With PET-OMat-S+D3(BJ) (machine-learned potential), we obtain for a neutral sulfur monovacancy in ordered CdS0.25Se0.25Te0.5 in Pmm2 (32-atom supercell, elemental reference states) a formation energy of 2.70 eV. With r²SCAN, we obtain for a neutral zinc-on-gold antisite (4-fold site) in Ba2Au3Zn4Sn in C222 (30-atom supercell, elemental reference states) a formation energy of 0.58 eV. Calculations on a neutral rubidium monovacancy (10-fold site) in RbSO2H in C2/m (40-atom supercell, elemental reference states) with MACE-MPA-0 (machine-learned potential) yield a formation energy of 3.73 eV. With SCAN+rVV10, we obtain for a neutral calcium-on-gold antisite in CaAu2In in Fm-3m (32-atom supercell, elemental reference states) (remark: doubtful: it includes the strain energy of another functional's geometry) a formation energy of -0.09 eV. Calculations on a neutral rubidium monovacancy in ordered Rb0.4Na0.6Br in C2/m (30-atom supercell, elemental reference states) with r2SCAN+rVV10 (remark: doubtful: it includes the strain energy of another functional's geometry) yield a formation energy of 5.36 eV. Calculations on a neutral chromium monovacancy (site 2 of 3) in NbCrCo in Amm2 (36-atom supercell, elemental reference states) with PET-OMat-S (machine-learned potential) yield a formation energy of 1.58 eV. With MACE-MPA-0 (machine-learned potential), we obtain for a neutral Ga-on-Mg antisite (13-fold site) in Mg6CuGa2 in P-62m (27-atom cell, from the pure elements) a formation energy of 0.16 eV. Calculations on a neutral Se vacancy in TaMoS3Se in P-3m1 (36-atom cell, from the pure elements) with rMS-RPBEl (remark: doubtful: it includes the strain energy of another functional's geometry) yield a formation energy of 1.90 eV. Calculations on the neutral arsenic self-interstitial in Ta3As in P1 (32-atom simulation cell, As-rich chemical potentials) with PET-OMAD-S (machine-learned potential) yield a formation energy of 3.34 eV. Calculations on a neutral lanthanum monovacancy (next to 18 Pt) in LaPt4Ni in P-31m (36-atom supercell, elemental reference states) with HSE06 (remark: doubtful: it includes the strain energy of another functional's geometry) yield a formation energy of 6.47 eV. With PET-OMat-S (machine-learned potential), we obtain for a neutral tantalum monovacancy (site 4 of 5) in Ta5VCN5 in P3m1 (48-atom supercell, elemental reference states) a formation energy of 4.41 eV. Calculations on a neutral magnesium monovacancy in Mg3In in P63/mmc (24-atom simulation cell, In-rich chemical potentials) with HSE06 (remark: doubtful: it includes the strain energy of another functional's geometry) yield a formation energy of 0.39 eV. With r²SCAN, we obtain for the neutral copper self-interstitial in ordered ZrCuSiAs0.5P0.5 in P4mm (32-atom supercell, elemental reference states) a formation energy of 1.30 eV. With PET-OMat-S (machine-learned potential), we obtain for a neutral interstitial hydrogen atom in rocksalt tin monoarsenide in Fm-3m (32-atom simulation cell, Sn-rich chemical potentials) a formation energy of 0.89 eV. With PET-MAD-S 1.6 (machine-learned potential), we obtain for a neutral sulfur monovacancy in Sc2InS4 in I41/amd (28-atom supercell, elemental reference states) a formation energy of 2.83 eV. Calculations on a neutral S vacancy (site 2 of 6) in TaW2S6 in Cm (27-atom cell, from the pure elements) with MACE-MPA-0 (machine-learned potential) (remark: doubtful: it includes the strain energy of another functional's geometry) yield a formation energy of 2.69 eV.